DFT-r2SCAN run on Ca8IrPt2 (space group Cm) finished: mean Bader basin volume (Ca) = 19.8 Å³, mean Bader basin volume (Ir) = 55.3 Å³, mean Bader basin volume (Pt) = 56.0 Å³
DFT-r2SCAN run on K3Y(BO3)2 (space group P-3m1) finished: mean Bader basin volume (K) = 19.8 Å³, mean Bader basin volume (Y) = 12.4 Å³, mean Bader basin volume (B) = 1.7 Å³, mean Bader basin volume (O) = 17.3 Å³
DFT-r2SCAN run on CrLi9N5 (space group #2) finished: mean electron mass = 6.50 electron masses
DFT-r2SCAN run on potassium diuranate (space group #74) finished: electrons per atom (filled shells, K 3p) = 6.0, band centre from the valence band top (filled shells, K 3p) = -11.63 eV, electrons per atom (filled shells, U 6d) = 1.7, band centre from the valence band top (filled shells, U 6d) = -3.18 eV, electrons per atom (filled shells, U 5f) = 2.5, band centre from the valence band top (filled shells, U 5f) = -1.86 eV
DFT-r2SCAN run on GaPtPd2 (space group #123) finished: resistivity times mean free path along worst axis = 9.29 ×10⁻¹⁶ Ω m²
r2SCAN+U run on Co2CdMgF8 (space group #65) finished: hole mass (along a) = 48 m_e
r2SCAN shifted to the HSE06 gap run on NaAgF6 (space group R-3) finished: refractive index at long wavelengths = 1.84, electronic permittivity = 3.37, refractive index at 589 nm = 1.92, birefringence at long wavelengths = 0.011, birefringence at 589 nm = 0.012, Abbe number = 13
r2SCAN+rVV10 run on SrCaCdP2 (space group Cmc21) finished: nearest neighbours (Cd–P) = 2.59 Å, nearest neighbours (Ca–P) = 2.86 Å, nearest neighbours (Sr–P) = 3.04 Å
DFT-r2SCAN run on Ga8Ir3Dy3 (space group #71) finished: states at the Fermi level = 0.43 per eV per atom
DFT-r2SCAN run on Sc3Co (space group Immm) finished: interband ε2 (3 eV) = 13, interband ε2 (5 eV) = 5.9
DFT-r2SCAN run on ZnRhLa4 (space group #216) finished: reflectance (450 nm) = 54 %, reflectance (550 nm) = 66 %, reflectance (633 nm) = 69 %, reflectance (650 nm) = 69 %
DFT-r2SCAN run on TlAgB2F8 (space group #148) finished: electrons per atom (filled shells, B 2p) = 0.8, band centre from the valence band top (filled shells, B 2p) = -6.64 eV, electrons per atom (filled shells, F 2p) = 5.5, band centre from the valence band top (filled shells, F 2p) = -4.45 eV